Computed values

## β-Si3N4(0001) with NH2 and NH coverages of 6.0 and 6.0 nm⁻², band of the umbrella of CH3 bonded to Si (2 modes per cell) at the reacting site after the step N-H* + SiMe3Cl → N-SiMe2Cl* + CH4, in-plane cell area of 1.5 nm²
DFT-PBEsol results
remark: not checked against measurements; the product may have lower forms
absolute IR intensity A per cell (E-field perpendicular to the surface): 12 km/mol

## H/Si(100)-(2×1) at 1 ML coverage (one H on each dimerized Si), band of the antisymmetric Mo-Cl stretch of Cl bonded to Mo (the lower in wavenumber of 2 such; one mode per cell) at the reacting site after the step Si-H* + MoCl5 → Si-MoCl4* + HCl, in-plane cell area of 1.2 nm²
rev-vdW-DF2 results
remark: not checked against measurements; the product may have lower forms
absolute IR intensity A per cell (E-field perpendicular to the surface): 0.2 km/mol

## Pt(111), with a quarter layer of O in fcc hollows (2×2), band of the antisymmetric Pt-O stretch of O bonded to three Pt (8 modes per cell), in-plane cell area of 1.1 nm²
rev-vdW-DF2 results
remark: not checked against measurements
absolute IR intensity A per cell (E-field perpendicular to the surface): 0.0 km/mol

## (101)-oriented alpha-cristobalite SiO2 with 4.9 Q3 Si-OH surface sites per nm², band of the bend of OH bonded to Hf and Zr (mixed with the Hf-O stretch of OH bonded to Hf and Zr; the lower in wavenumber of 2 such; one mode per cell) at the reacting site after the step Hf-O-H* + ZrCl4 → Hf-O-ZrCl3* + HCl (earlier: HfCl4 binds at O-H and loses Cl as HCl, then H2O replaces the grafted group's Cl with OH, releasing HCl (three times)), in-plane cell area of 1.6 nm²
r2SCAN+rVV10 results
remark: not checked against measurements; the product may have lower forms
absolute IR intensity A per cell (E-field perpendicular to the surface): 94 km/mol

## Ge(100)-(2×1) with 0.5 ML OH and 0.5 ML H (one of each on every dimer, OH all on one side of the row), band of the O-H stretch of hydrogen-bonded OH bonded to Ge (one mode per cell) at the reacting site after the step O-H* + Hf(NEtMe)4 → O-Hf(NEtMe)3* + HNEtMe, in-plane cell area of 1.3 nm²
DFT-PBEsol results
remark: not checked against measurements; the product may have lower forms
absolute IR intensity A per cell (E-field perpendicular to the surface): 320 km/mol

## hydroxylated α-Al2O3(0001), with 15.3 bridging OH per nm², band of the rock of SiH3 bonded to O (mixed with the bend of OH bonded to two Al; the higher in wavenumber of 2 such; one mode per cell) at the reacting site after the step O-H* + SiH3(NSi2H6) → O-SiH3* + disilazane, 1.4 nm² cell
r2SCAN+rVV10 results
remark: not checked against measurements; the product may have lower forms
absolute IR intensity A per cell (E-field perpendicular to the surface): 0.0 km/mol

## hydroxylated (010) face of β-phase Ga2O3 with singly coordinated OH at 5.8 nm⁻² and bridging OH at 5.8 nm⁻², band of the antisymmetric Ga-O stretch of OH bonded to two Ga (mixed with the skeletal bend at OH bonded to two Ga; Ga-O stretch of OH bonded to Ga; 8 modes per cell), in-plane cell area of 1.4 nm²
rev-vdW-DF2 results
remark: not checked against measurements; less sure, as it couples to atoms that were held
absolute IR intensity A per cell (E-field perpendicular to the surface): 11 km/mol

## bare monoclinic HfO2(-111), band of the rock of CH3 bonded to N (the highest in wavenumber of 3 such; one mode per cell) at the reacting site after the step SiMe3(NMe2) → SiMe3* + NMe2*, 1.3 nm² cell
r2SCAN+rVV10 results
remark: not checked against measurements; the product may have lower forms
absolute IR intensity A per cell (E-field perpendicular to the surface): 5.8 km/mol

## H-terminated 4H-SiC(000-1) with bilayer steps, band of the bend of SiH bonded to three C (2 modes per cell) at the reacting site before the step SiH2(g) + H* → SiH3* (at a surface Si atom at a step's edge; with very narrow terraces), in-plane cell area of 2.6 nm²
DFT-PBEsol results
remark: not checked against measurements; less sure, as it couples to atoms that were held
absolute IR intensity A per cell (E-field perpendicular to the surface): 16 km/mol